bismuth triselenide, 2D slab by DFT-PBE -> electron affinity 5.13 eV
palladium ditelluride, 2D slab by DFT-PBEsol -> electron affinity 3.89 eV
Ga$_4$Te$_2$SeS, 2D slab by DFT (LDA) -> electron affinity 4.08 eV
W$_3$S$_4$Se$_2$, 2D slab, +3% uniaxial strain along a shortest lattice vector, other dimensions held by DFT-PBE (remark: doubtful) -> electron affinity 3.52 eV
BiSb$_3$S$_6$, 2D slab, +2% uniaxial strain in its plane, at right angles to a shortest lattice vector by DFT (LDA) (remark: doubtful) -> electron affinity 4.17 eV
Pb$_2$Zn$_3$SiCl$_{18}$, 2D slab by DFT-r2SCAN -> electron affinity 6.22 eV
PtSnS$_3$Se, 2D slab, +3% uniaxial strain along a shortest lattice vector by DFT-PBEsol (remark: doubtful) -> electron affinity 5.07 eV
BiSbSe2Te, sheet, -2% biaxial strain in its plane by PBE0@PBE -> electron affinity 4.06 eV
In2SeS, sheet by HSE06@PBE (remark: doubtful) -> electron affinity 3.99 eV
germanium monosulfide, 2D slab, +1.5% uniaxial strain along a shortest lattice vector, other dimensions held by PBE+D3 -> electron affinity 3.29 eV
Ge$_4$P$_2$BrCl, 2D slab, +6% uniaxial strain in its plane, at right angles to a shortest lattice vector, other dimensions held by DFT-PBEsol (remark: doubtful) -> electron affinity 4.36 eV
calcium chloride, 2D slab by DFT-HSE06 -> electron affinity 1.77 eV
ZrHfS$_2$Se$_2$, 2D slab, -0.75% biaxial strain in its plane by PBE0@PBE -> electron affinity 4.51 eV
W$_3$S$_5$Te, 2D slab, +1.5% biaxial strain in its plane by DFT (LDA) (remark: doubtful) -> electron affinity 3.53 eV
PtZrS$_2$Se$_2$, 2D slab, +1.5% uniaxial strain along a shortest lattice vector by DFT-r2SCAN (remark: doubtful) -> electron affinity 5.30 eV
tungsten disulphide, 2D slab, -1% biaxial strain in its plane by DFT-PBE -> electron affinity 3.68 eV
HfSnO$_3$, 2D slab by DFT-PBEsol -> electron affinity 2.06 eV
GeSn$_3$O$_4$, 2D slab by rVV10 -> electron affinity 2.90 eV
gallium(II) sulfide, 2D slab by DFT-PBEsol -> electron affinity 3.84 eV
Cd$_2$PCl, 2D slab, +2.4% uniaxial strain in its plane, at right angles to a shortest lattice vector by PBE+D3 (remark: doubtful) -> electron affinity 4.38 eV
In$_6$Se$_5$S, 2D slab, +2% uniaxial strain along a shortest lattice vector by DFT-r2SCAN -> electron affinity 4.41 eV
Zr$_3$SSe$_5$, 2D slab, on the lattice of Pt3SSe5 by RPBE -> electron affinity 5.06 eV
Al$_2$SeS, 2D slab by DFT-HSE06 -> electron affinity 3.73 eV
indium monoselenide, 2D slab by PBE+D3(BJ) -> electron affinity 4.33 eV